First-principles data

| Compound | Symmetry | Functional | net magnetic moment μ [μ_B/atom] |
|---|---|---|---|
| B2 CaCd | Pm-3m | r2SCAN meta-GGA | 0.00 |
| α-V$_3$S | - | r2SCAN+rVV10 | 0.00 |